Relaxed structures from a DFT study of the aqueous equilibrium [TiO(C4H6O6)(H2O)4]²⁺ ⇌ [Ti(C4H5O6)(OH)2(H2O)2]⁺ + H2O + H⁺; ligand, in any protonation state: L-tartrate

They can include metastable forms and fragments. Learned potentials proposed many of the starting structures.

A dissolved species (4 C, 11 H, 10 O and 1 Ti atoms, charge +1, singlet), relaxed in B3LYP-D4 in a continuum of water:
26
pbc="F F F"
Ti -0.123 -1.022 -0.737
O 0.378 -1.383 1.097
C 0.958 -0.66 2.02
O 1.435 -1.142 3.037
C 0.972 0.865 1.775
O -0.357 1.382 1.839
C 1.545 1.189 0.39
O 0.897 0.471 -0.626
C 1.439 2.695 0.115
O 0.726 3.033 -0.949
O 1.976 3.525 0.818
H 1.606 1.332 2.54
H 2.62 0.939 0.394
O -1.081 -0.491 -2.531
O 0.921 -2.137 -1.679
O -1.789 0.102 -0.037
O -1.476 -2.67 -0.508
H -1.612 -3.274 -1.257
H -1.958 -0.07 -2.529
H -2.323 -2.608 -0.035
H -1.025 -1.061 -3.316
H 0.387 2.22 -1.381
H -2.637 -0.31 0.192
H -1.499 0.651 0.737
H 0.683 -2.966 -2.128
H -0.662 1.389 2.76

A dissolved species (4 C, 11 H, 10 O and 1 Ti atoms, charge +1, singlet), relaxed in B3LYP-D4 in a continuum of water:
26
pbc="F F F"
Ti -1.52 -0.429 -0.716
O 2.115 -1.126 -1.559
C 2.232 -1.022 -0.35
O 3.396 -0.992 0.274
C 1.057 -0.902 0.628
O -0.122 -1.373 0.064
C 0.863 0.591 1.03
O -0.007 1.103 0.038
C 0.267 0.721 2.432
O 1.163 0.439 3.363
O -0.881 1.048 2.663
H 1.326 -1.489 1.521
H 1.824 1.128 1.031
O -2.573 0.007 0.688
O -0.29 -0.374 -2.501
O -2.313 1.283 -1.686
O -2.538 -1.736 -1.439
H -2.177 0.481 1.452
H -1.798 1.854 -2.28
H 0.636 -0.655 -2.29
H -2.847 1.873 -1.128
H -2.262 -2.311 -2.172
H 0.762 0.494 4.253
H -0.23 0.367 -3.124
H 4.132 -1.022 -0.368
H -0.215 2.042 0.174

A dissolved species (4 C, 13 H, 11 O and 1 Ti atoms, charge +1, singlet), relaxed in B3LYP-D4 in a continuum of water:
29
pbc="F F F"
Ti 0.78 0.794 -1.553
O 1.23 1.046 0.273
C 0.959 0.846 1.534
O 0.778 1.754 2.332
C 0.876 -0.622 1.994
O 1.444 -1.544 1.102
C -0.58 -0.965 2.376
O -1.45 -0.799 1.262
C -0.615 -2.413 2.879
O -1.214 -3.29 2.084
O -0.113 -2.75 3.931
H 1.453 -0.678 2.93
H -0.884 -0.317 3.211
O 0.338 2.863 -1.849
O 2.391 1.132 -2.257
O -0.215 0.666 -3.44
O 0.714 -1.024 -1.561
O -1.233 0.943 -0.809
H 1.081 -1.436 0.198
H -2.358 -0.665 1.583
H -1.55 -2.83 1.286
H 0.719 3.334 -2.609
H -0.579 3.169 -1.754
H 2.86 1.968 -2.415
H -0.723 1.426 -3.769
H -0.743 -0.128 -3.63
H -0.038 -1.58 -1.824
H -1.379 0.313 -0.057
H -1.947 0.787 -1.448

A dissolved species (4 C, 11 H, 10 O and 1 Ti atoms, charge +1, singlet), relaxed in B3LYP-D4 in a continuum of water:
26
pbc="F F F"
Ti -0.686 0.754 0.773
O -1.371 0.681 -1.03
C -0.82 0.398 -2.184
O -1.328 0.701 -3.254
C 0.506 -0.387 -2.118
O 0.273 -1.691 -1.585
C 1.517 0.327 -1.211
O 0.975 0.638 0.045
C 2.769 -0.545 -1.035
O 3.056 -0.884 0.212
O 3.456 -0.897 -1.97
H 0.922 -0.453 -3.132
H 1.84 1.253 -1.717
O 0.037 0.402 2.716
O -0.821 2.496 1.179
O -2.699 0.563 1.457
O -0.958 -1.36 0.774
H -0.174 -2.241 -2.249
H 2.384 -0.492 0.812
H 0.184 -0.472 3.114
H -0.184 1.018 3.435
H -1.46 2.956 1.748
H -3.084 -0.309 1.641
H -3.094 1.196 2.078
H -0.726 -1.921 1.531
H -0.513 -1.733 -0.031

A dissolved species with 12 outer waters (4 C, 35 H, 22 O and 1 Ti atoms, charge +1, singlet), relaxed in B3LYP-D4 in a continuum of water:
62
pbc="F F F"
Ti 0.599 -0.947 0.164
O 0.765 -1.516 2.046
C 1.21 -0.927 3.117
O 1.494 -1.537 4.144
C 1.325 0.609 3.054
O 0.012 1.146 3
C 2.142 1.044 1.819
O 1.646 0.488 0.636
C 2.092 2.569 1.711
O 1.477 3.03 0.628
O 2.545 3.316 2.555
H 1.845 0.951 3.958
H 3.196 0.754 1.971
O -0.066 -0.166 -1.578
O 1.788 -1.963 -0.68
O -1.203 0.103 0.899
O -0.749 -2.579 0.062
H -0.991 -2.883 -0.858
H -0.856 0.439 -1.622
H -1.589 -2.498 0.593
H 0.057 -0.646 -2.462
H 1.216 2.254 0.078
H -1.658 0.688 0.242
H -0.932 0.652 1.679
H 1.659 -2.843 -1.138
H -0.121 1.823 3.726
O -1.042 4.368 1.236
H -1.571 3.727 1.737
H -0.223 3.885 1.017
O -0.42 -0.148 -6.101
H -0.307 0.812 -6.015
H -1.346 -0.26 -6.369
O -2.828 -2.016 1.635
H -3.712 -2.015 1.237
H -2.487 -1.104 1.513
O -2.187 1.392 -1.254
H -2.174 2.387 -1.323
H -3.047 1.102 -1.594
O -0.273 2.957 4.897
H -0.031 3.818 4.47
H -1.19 3.064 5.192
O -2.161 4.077 -1.298
H -1.776 4.289 -0.415
H -1.548 4.465 -1.942
O 2.521 -2.912 -3.965
H 3.31 -2.409 -3.711
H 2.346 -3.505 -3.207
O 1.381 -4.375 -1.81
H 1.273 -4.792 -0.924
H 0.458 -4.229 -2.116
O -1.143 -3.407 -2.439
H -0.823 -2.709 -3.063
H -1.96 -3.773 -2.807
O 0.187 -1.483 -3.791
H -0.028 -1.002 -4.628
H 1.065 -1.924 -3.917
O 0.548 5.185 3.514
H -0.072 5.12 2.759
H 1.358 4.754 3.177
O 0.728 -4.922 0.827
H 0.159 -4.132 0.718
H 0.115 -5.648 1.018

A dissolved species with 12 outer waters (4 C, 35 H, 22 O and 1 Ti atoms, charge +1, singlet), relaxed in B3LYP-D4 in a continuum of water:
62
pbc="F F F"
Ti 0.373 -0.862 -0.091
O 1.41 -1.544 1.477
C 2.237 -0.944 2.287
O 3.072 -1.546 2.953
C 2.085 0.584 2.394
O 0.817 0.819 2.984
C 2.229 1.219 0.99
O 1.311 0.68 0.089
C 2.15 2.748 1.064
O 1.303 3.382 0.283
O 2.878 3.364 1.825
H 2.892 0.964 3.034
H 3.257 1.004 0.643
O -1.031 -0.218 -1.457
O 1.312 -1.714 -1.345
O -1.023 -0.008 1.34
O -0.83 -2.573 0.211
H -1.016 -3.115 -0.606
H -1.985 -0.078 -1.179
H -1.707 -2.415 0.641
H -1.052 -0.732 -2.314
H 0.719 2.836 -0.342
H -1.78 -0.556 1.65
H -0.479 0.309 2.115
H 1.364 -2.705 -1.551
H 0.747 1.73 3.396
O 1.458 -4.298 -1.673
H 0.499 -4.447 -1.815
H 1.609 -4.445 -0.707
O 4.045 -1.009 -1.072
H 3.103 -1.256 -1.188
H 4.536 -1.677 -1.571
O 0.426 3.195 4.069
H -0.12 3.656 3.38
H -0.153 3.112 4.843
O -3.537 0.219 -0.659
H -3.378 1.103 -0.254
H -4.221 0.345 -1.335
O -1.271 -3.946 -2.04
H -1.318 -3.234 -2.719
H -2.073 -4.48 -2.141
O -2.31 2.387 0.586
H -1.766 2.599 -0.207
H -1.842 1.607 0.956
O -0.445 2.562 -1.445
H -0.379 3.1 -2.271
H -0.54 1.626 -1.706
O -0.909 4.38 2.001
H -0.14 4.392 1.405
H -1.499 3.708 1.588
O 1.997 -4.301 1.024
H 1.78 -3.369 1.243
H 1.427 -4.83 1.603
O -1.111 -1.711 -3.663
H -1.807 -1.485 -4.301
H -0.284 -1.706 -4.173
O -3.131 -1.666 1.3
H -3.545 -1.081 0.625
H -3.838 -2.002 1.87
O -0.22 4.183 -3.629
H -0.909 4.082 -4.305
H 0.614 4.059 -4.11

A dissolved species with 12 outer waters (4 C, 35 H, 22 O and 1 Ti atoms, charge +1, singlet), relaxed in B3LYP-D4 in a continuum of water:
62
pbc="F F F"
Ti -1.441 -0.984 0.452
O 2.118 -1.885 -0.539
C 2.352 -1.415 0.578
O 3.531 -1.054 0.987
C 1.253 -1.188 1.623
O 0.055 -1.785 1.255
C 1.015 0.344 1.804
O 0.05 0.668 0.828
C 0.553 0.674 3.224
O 1.536 0.606 4.087
O -0.6 0.973 3.51
H 1.633 -1.612 2.568
H 1.948 0.903 1.64
O -2.388 -0.386 1.921
O -0.368 -1.141 -1.431
O -2.393 0.46 -0.688
O -2.41 -2.428 0.042
H -1.875 0.186 2.537
H -1.972 0.763 -1.544
H 0.565 -1.399 -1.268
H -2.788 1.264 -0.25
H -2.145 -3.202 -0.539
H 1.225 0.784 5.042
H -0.383 -0.368 -2.045
H 4.259 -1.11 0.257
H -0.224 1.654 0.823
O -1.013 1.069 -2.84
H -1.424 1.067 -3.738
H -0.617 1.959 -2.69
O -2.167 1.04 -5.324
H -3.107 0.799 -5.294
H -1.767 0.379 -5.912
O -4.757 0.928 2.157
H -3.954 0.349 2.117
H -4.862 1.152 3.094
O 0.208 3.364 -1.949
H 0.477 4.156 -2.438
H 1.033 2.841 -1.776
O 3.359 -0.453 -2.597
H 2.861 -1.129 -2.094
H 3.248 -0.676 -3.534
O 5.36 -1.006 -0.806
H 4.836 -0.803 -1.616
H 5.785 -1.861 -0.979
O -1.633 -4.479 -1.453
H -0.656 -4.506 -1.286
H -1.724 -4.273 -2.396
O 0.871 1.063 6.562
H -0.043 1.38 6.642
H 0.895 0.247 7.088
O -3.43 2.616 0.524
H -4.02 3.157 -0.022
H -4.009 2.146 1.181
O -0.692 3.119 0.676
H -1.673 3.055 0.672
H -0.44 3.35 -0.248
O 1.008 -4.51 -0.795
H 1.349 -3.599 -0.7
H 1.606 -4.937 -1.428
O 2.083 1.609 -1.18
H 2.507 0.962 -1.785
H 1.396 1.104 -0.711

A dissolved species with 12 outer waters (4 C, 35 H, 22 O and 1 Ti atoms, charge +1, singlet), relaxed in B3LYP-D4 in a continuum of water:
62
pbc="F F F"
Ti -0.014 -1.074 -0.319
O 3.635 -1.401 -1.233
C 3.778 -1.177 -0.036
O 4.932 -0.929 0.53
C 2.618 -1.143 0.966
O 1.492 -1.806 0.486
C 2.223 0.337 1.262
O 1.26 0.644 0.28
C 1.674 0.477 2.684
O 2.597 0.342 3.592
O 0.485 0.69 2.915
H 2.985 -1.619 1.889
H 3.099 0.999 1.188
O -1.09 -0.671 1.135
O 1.131 -1.115 -2.131
O -0.958 0.385 -1.378
O -0.963 -2.543 -0.856
H -0.686 -0.059 1.792
H -0.573 0.753 -2.217
H 2.095 -1.219 -1.93
H -1.52 1.09 -0.933
H -0.627 -3.232 -1.452
H 2.233 0.339 4.558
H 1.018 -0.401 -2.802
H 5.696 -0.902 -0.145
H 0.849 1.567 0.384
O -1.528 -2.562 3.227
H -1.396 -2.017 2.425
H -1.299 -1.95 3.956
O 0.109 2.969 0.448
H 0.147 3.343 1.342
H -0.846 2.795 0.278
O -3.874 2.702 -2.5
H -3.829 1.796 -2.909
H -3.427 3.288 -3.129
O -1.661 0.02 -5.398
H -1.465 -0.869 -5.738
H -1.882 0.544 -6.184
O 0.239 0.923 -3.675
H 0.66 1.754 -3.941
H -0.386 0.665 -4.398
O -3.638 -1.644 -1.439
H -3.786 -1.095 -0.638
H -2.738 -2.008 -1.307
O -3.799 0.184 -3.518
H -3.681 -0.484 -2.8
H -3.049 0.058 -4.136
O -0.735 -0.503 5.11
H -1.505 -0.026 5.456
H -0.426 0.023 4.34
O 1.768 0.178 6.015
H 1.76 1.025 6.489
H 0.819 -0.076 5.912
O -3.684 0.001 0.856
H -4.216 -0.151 1.651
H -2.766 -0.307 1.073
O -2.462 2.215 -0.247
H -3.041 1.597 0.255
H -2.99 2.493 -1.041
O 6.952 -0.797 -1.101
H 7.595 -1.505 -0.936
H 6.689 -0.912 -2.029

A dissolved species with 12 outer waters (4 C, 37 H, 23 O and 1 Ti atoms, charge +1, singlet), relaxed in B3LYP-D4 in a continuum of water:
65
pbc="F F F"
Ti 1.79 0.134 -0.877
O 2.001 0.785 0.964
C 1.726 0.918 2.21
O 1.842 1.987 2.82
C 1.184 -0.307 2.97
O 1.398 -1.529 2.301
C -0.307 -0.056 3.294
O -1.079 0.185 2.133
C -0.881 -1.274 4.021
O -1.958 -1.802 3.469
O -0.386 -1.734 5.035
H 1.727 -0.361 3.924
H -0.374 0.796 3.989
O 0.375 1.744 -1.166
O 2.983 1.23 -1.675
O 0.995 -0.567 -2.674
O 2.736 -1.362 -0.727
O 0.006 -0.79 -0.1
H 1.001 -1.504 1.409
H -1.385 1.134 2.077
H -2.176 -1.266 2.672
H 0.622 2.401 -1.86
H -0.617 1.635 -1.132
H 2.735 2.097 -2.079
H 0.126 -0.185 -2.978
H 0.881 -1.553 -2.717
H 2.449 -2.303 -0.505
H -0.507 -0.337 0.616
H -0.663 -1.228 -0.691
O 1.768 3.496 -2.645
H 1.754 3.823 -3.556
H 1.845 4.289 -2.052
O -1.826 -1.875 -1.742
H -2.724 -2.074 -1.438
H -1.898 -1.151 -2.413
O 1.896 -3.827 -0.339
H 1.359 -3.975 0.473
H 1.263 -3.78 -1.089
O -2.024 0.115 -6.102
H -2.967 0.219 -6.308
H -1.584 0.807 -6.621
O 1.935 5.41 -0.726
H 1.443 4.884 -0.05
H 1.412 6.216 -0.852
O -1.857 2.657 1.667
H -2.406 3.188 2.264
H -1.03 3.175 1.496
O -2.264 1.573 -0.867
H -2.522 0.648 -0.73
H -2.297 1.982 0.027
O 0.379 -3.212 -2.576
H 0.316 -3.761 -3.373
H -0.545 -2.964 -2.337
O 0.578 3.652 0.922
H 0.575 2.961 0.223
H 1.147 3.268 1.624
O -1.46 0.204 -3.444
H -1.813 1.021 -3.058
H -1.686 0.22 -4.408
O 0.553 -4.189 2.115
H 0.758 -3.295 2.459
H -0.414 -4.206 2.044
O -1.103 -4.356 5.823
H -1.896 -4.596 5.321
H -0.906 -3.437 5.544

A dissolved species with 12 outer waters (4 C, 37 H, 23 O and 1 Ti atoms, charge +1, singlet), relaxed in B3LYP-D4 in a continuum of water:
65
pbc="F F F"
Ti 1.636 -0.1 -0.978
O 2.494 0.14 0.765
C 2.203 0.251 2.017
O 2.261 1.318 2.636
C 1.757 -1.031 2.742
O 1.921 -2.197 1.974
C 0.312 -0.825 3.261
O -0.527 -0.282 2.268
C -0.225 -2.165 3.771
O -1.144 -2.767 3.033
O 0.159 -2.655 4.818
H 2.398 -1.137 3.63
H 0.359 -0.156 4.133
O 2.192 1.893 -1.347
O 3.043 -0.669 -1.919
O 0.495 0.101 -2.681
O 0.835 -1.699 -0.561
O 0.006 0.93 -0.03
H 1.536 -2.076 1.079
H -1.259 0.226 2.712
H -1.304 -2.334 2.148
H 2.134 2.347 -2.227
H 2.077 2.552 -0.609
H 3.381 -0.196 -2.734
H 0.098 0.951 -3.008
H -0.138 -0.629 -2.935
H -0.084 -1.852 -0.209
H -0.275 0.495 0.813
H -0.803 1.244 -0.508
O -0.742 2.323 -3.557
H -1.255 2.132 -4.357
H -1.382 2.259 -2.805
O 1.962 2.885 -3.82
H 2.215 3.801 -4.012
H 0.98 2.855 -3.851
O -1.205 -1.845 -3.321
H -1.41 -1.927 -4.264
H -0.66 -2.642 -3.081
O 2.066 3.458 0.822
H 1.194 3.846 0.994
H 2.166 2.755 1.505
O -2.377 1.049 3.639
H -2.836 0.272 4.048
H -3.046 1.498 3.1
O -3.404 -1.263 4.664
H -4.361 -1.397 4.581
H -3.007 -1.952 4.104
O -2.98 -0.884 -1.482
H -2.441 -1.272 -2.216
H -3.899 -1.128 -1.669
O 0.573 -3.679 -2.447
H 0.26 -4.481 -2.002
H 0.802 -3.053 -1.72
O 3.768 0.726 -4.086
H 3.123 1.467 -4.116
H 3.626 0.233 -4.909
O 0.035 2.645 4.005
H -0.763 2.086 3.939
H 0.739 2.128 3.572
O -2.209 1.716 -1.355
H -2.845 2.273 -0.881
H -2.624 0.818 -1.429
O -1.613 -2.337 0.399
H -2.218 -1.791 -0.162
H -1.771 -3.252 0.118
